DFT results

- PdCu [R-3m, No. 166], under 3 GPa pressure: BLYP density of states within about 0.2 eV of the Fermi level 0.497 states/eV per atom, mean Fermi velocity 5.894 10⁵ m/s
- ZrFeRhIn [F-43m, No. 216]: DFT (PBEsol) density of states within about 0.2 eV of the Fermi level 0.237 states/eV per atom, mean Fermi velocity 2.647 10⁵ m/s, shear modulus (Hill average) 87.61 GPa, Young's modulus (Hill average) 226.8 GPa, elastic constant C11 283.6 GPa, elastic constant C12 133.5 GPa
- La3Rh2InGa2 [Amm2]: hybrid DFT (HSE06) density of states within about 0.2 eV of the Fermi level 0.630 states/eV per atom
- Ir3Pb4 [R-3m, No. 166]: optPBE-vdW density of states within about 0.2 eV of the Fermi level 0.615 states/eV per atom
- Au8Ag [I4/mmm]: DFT (LDA) density of states within about 0.2 eV of the Fermi level 0.247 states/eV per atom
- GaSb [Fm-3m, No. 225]: r2SCAN+SOC density of states within about 0.2 eV of the Fermi level 0.480 states/eV per atom, mean Fermi velocity 11.79 10⁵ m/s
- AuAl [P21/m, No. 11]: DFT (PBEsol) density of states within about 0.2 eV of the Fermi level 0.229 states/eV per atom
- YCo2In [Pmma, No. 51]: AM05 density of states within about 0.2 eV of the Fermi level 1.415 states/eV per atom, spin polarisation near the Fermi level -58.97 %, largest spin moment on one atom 1.446 μB
- Ca2Ir4InGe3 [P-4m2, No. 115]: DFT (LDA) density of states within about 0.2 eV of the Fermi level 0.439 states/eV per atom
- Mn2FeCoNi2 [P3m1, No. 156], strained +4.5% in shear between [11-20] and [1-100]: SOGGA density of states within about 0.2 eV of the Fermi level 1.156 states/eV per atom, spin polarisation near the Fermi level -50.93 %, largest spin moment on one atom 3.275 μB
- La2Ni2Au [Cmmm], -2.4% biaxial strain in the (001) plane: GAM density of states within about 0.2 eV of the Fermi level 0.888 states/eV per atom, energy relative to the unstrained cell 7.612 meV/atom, mean in-plane stress, positive in tension -1.790 GPa
- Nb4Zn3 [P6/mmm, No. 191]: DFT (r2SCAN) density of states within about 0.2 eV of the Fermi level 0.475 states/eV per atom, shear modulus (Hill average) 104.0 GPa, Young's modulus (Hill average) 258.5 GPa, elastic constant C11 317.0 GPa, elastic constant C12 82.39 GPa, elastic constant C13 97.31 GPa